Simulation summary

Al1 As4 Cu1 Sn2 (I-42m), (112) surface
functional: r2SCAN
remark: on the As side of (112), next to As
dissociative chemisorption energy of H2 with fragments on neighbouring sites at the r²SCAN level: -1.44 eV

YbPtInGa (Cmc21), (010) surface
functional: r2SCAN
remark: on (010), next to Ga, In and Yb
dissociative chemisorption energy of H2 with fragments on neighbouring sites at the r²SCAN level: -0.42 eV

Li10Mg2O7 (C2/m), (11-1) surface
functional: r2SCAN
remark: on (11−1), next to Li, Mg and O
dissociative chemisorption energy of H2 with fragments on neighbouring sites at the r²SCAN level: -0.60 eV

2H-NbS2 (P63/mmc), (0001) surface
functional: r2SCAN
remark: on (0001), next to S
dissociative chemisorption energy of H2 with fragments on neighbouring sites at the r²SCAN level: 1.15 eV